formula & space group & theory & result \\
\hline
FrLiSnF6 & P312 & r2SCAN shifted to the HSE06 gap & ordinary-ray index of refraction at a wavelength of 589 nm 1.44; refractive index at 589 nm for light polarized along c 1.43 \\
Y2In & P-62m & r2SCAN & E_form -0.48 eV atom⁻¹ \\
Mg2Co2P & P4/mbm & r2SCAN & calculated E_gap 0.00 eV \\
Sm3CoGaS7 & P63 & r2SCAN & total magnetic moment without the 4f contribution 0.00 μB per formula unit \\
LiCeF5 & I41/a & r2SCAN & calculated E_gap 2.76 eV \\
Sr2Pd5Ge4 & Cmce & r2SCAN & minimum palladium–germanium bond distance d_min 2.48 Å; minimum strontium–palladium bond distance d_min 3.17 Å \\
Ba3Ni2Ga9 & Immm & r2SCAN & Drude plasma frequency 3.11 eV; square root of the mean-square Fermi velocity 4.47 ×10⁵ m/s; resistivity–mean free path product (ρλ) 25.1 ×10⁻¹⁶ Ω m²; minimum plasma frequency 2.63 eV; max. plasma freq. 3.85 eV; best-axis ρλ 17.5 ×10⁻¹⁶ Ω m² \\
YTi2O5 & Pmmn & HSE06 & calculated minimum direct band gap 0.52 eV \\